formula; system; theory; remark; result
gas-phase proton-transfer reaction SiH(CH3)3 + CH3OH → SiH(CH3)2(OCH3) + CH4; -; r2SCAN-D4//ωB97X-D3(BJ); -; reaction enthalpy ΔH_r (298 K) -108.4 kJ/mol
amorphous InGaZnO4 with a low mass density of 5.53 g cm⁻³; "In atom (bonded to 5 O; to 6 O without the defect; 3.33 Å from the defect) at an O vacancy holding one H (charge +1; as H on metal; the missing O was bonded to 2 In and 1 Zn; nearest metals In at 1.9 Å, In at 2.0 Å, In at 3.2 Å, Zn at 3.4 Å and In at 3.4 Å)"; HSE06 on r2SCAN geometries; "such values missed their lab check, which had only other elements; a learned potential made the glass; includes a lasting rearrangement of the glass"; ¹¹⁵In nuclear quadrupole coupling constant (C_Q) -116 MHz